Computed values

RuPd in No. 166, 2/2 SL
functional: DFT-PBE
ρλ along the c-axis: 12.73 10⁻¹⁶ Ω m²

RhPt in P4/mmm, 1 + 1 superlattice
functional: DFT (LDA)
ρλ along the c-axis: 3.178 10⁻¹⁶ Ω m²

AgAu in No. 123, 3/3 SL
functional: DFT-PBEsol
ρλ along the c-axis: 9.467 10⁻¹⁶ Ω m²

PdRh in No. 166, 1/1 SL
functional: DFT-PBE
ρλ along the c-axis: 3.783 10⁻¹⁶ Ω m²

CdAg in No. 187, 3/3 SL
functional: DFT-PBE
ρλ along the c-axis: 11.66 10⁻¹⁶ Ω m²

RuOs in P-6m2, 3 + 3 superlattice
functional: DFT-PBEsol
ρλ along the c-axis: 4.452 10⁻¹⁶ Ω m²

InSn in P4/mmm, 1 + 1 superlattice
functional: DFT (r2SCAN)
ρλ along the c-axis: 7.667 10⁻¹⁶ Ω m²

CuPt in No. 123, 3/3 SL
functional: DFT-PBE
ρλ along the c-axis: 12.17 10⁻¹⁶ Ω m²

TcNi in P4/mmm, 3 + 3 superlattice
functional: DFT-PBE
ρλ along the c-axis: 14.65 10⁻¹⁶ Ω m²

AgIr in No. 123, 3/3 SL
functional: DFT-PBE
ρλ along the c-axis: 14.66 10⁻¹⁶ Ω m²

VW in No. 123, 3/3 SL
functional: DFT-PBE
ρλ along the c-axis: 8.706 10⁻¹⁶ Ω m²

RuIr in No. 123, 1/1 SL
functional: DFT (LDA)
ρλ along the c-axis: 4.071 10⁻¹⁶ Ω m²